Calculated properties

crystal  system  method  remark  number of itinerant carriers in the host bands per dopant  calculated bandgap of the undoped material [eV]
Tl-doped β-Ga2O3 (C2/m, 4.17% of Ga sites substituted, 1.6×10²¹ cm⁻³)  periodic array of neutral dopants, site beside 6 O, at the undoped r2SCAN lattice, site symmetry m, no spin-orbit coupling  HSE06 on r2SCAN geometries  not checked against measurements  0.00  4.149